DFT results

1. MnO2 (I41/amd): PET-OMat-S (machine-learned potential) (remark: not the ground state) ΔE relative to Fd$\bar{3}$m 72.44 meV per atom
2. VNbO$_{5}$ (#8), -3.6% biaxial strain in the (001) plane: r²SCAN unit-cell edge length a 11.84 Å, unit-cell edge length b 3.570 Å, cell length c 4.277 Å, calculated density 4.115 g/cm³, mean nearest-neighbour (NN) spacing 1.738 Å, distance from oxygen to the closest atom in its first coordination shell 1.577 Å
3. AlBN$_{2}$ (#115), -1.2% biaxial strain in the (001) plane: DFT-LDA (remark: without LO-TO splitting) top zone-centre optical mode 969 1/cm
4. Ge4STeSe2 (Pm): rVV10 average electron effective mass 0.24 m_0